First-principles data

V$_{2}$Co$_{9}$Al (space group P4/mmm, No. 123)
functional: r2SCAN meta-GGA
net magnetization: 0.66 μ_B/atom

La$_{4}$FeOS$_{6}$ (space group P6$_{3}$mc, No. 186)
functional: r2SCAN meta-GGA
net magnetization: 0.33 μ_B/atom

AgZnF$_{6}$ (space group P$\bar{3}$1c, No. 163)
functional: r2SCAN meta-GGA
net magnetization: 0.00 μ_B/atom

La3CSb (space group P63/mmc)
functional: r2SCAN+rVV10
net magnetization: 0.18 μ_B/atom

Sr2EuSbBr3 (space group P4/mmm)
functional: r2SCAN+rVV10
net magnetization: 0.00 μ_B/atom

bismuth ferrite (space group Pm, No. 6)
functional: r2SCAN+U
net magnetization: 0.00 μ_B/atom
experiment: BiFeO3 (perovskite): saturation moment per atom = 0.01 μB (in a saturating field, 5 K, weak ferromagnetism of canted antiferromagnet, epitaxial film, SQUID magnetometry)

MnMoSe$_{4}$ (space group P$\bar{6}$m2, No. 187)
functional: r2SCAN+rVV10
net magnetization: 0.00 μ_B/atom

Mn21Ga2C6 (space group C2)
functional: r2SCAN meta-GGA
net magnetization: 0.00 μ_B/atom

NiCoSe6 (space group P-1)
functional: r2SCAN meta-GGA
net magnetization: 0.00 μ_B/atom

Mn$_{2}$ScSe$_{3}$ (space group C2/m, No. 12)
functional: r2SCAN meta-GGA
net magnetization: 0.00 μ_B/atom

Mo2Cr3B4 (space group P21/c)
functional: r2SCAN meta-GGA
net magnetization: 0.00 μ_B/atom

FrOsCl$_{6}$ (space group C2/c, No. 15)
functional: r2SCAN+rVV10
net magnetization: 0.00 μ_B/atom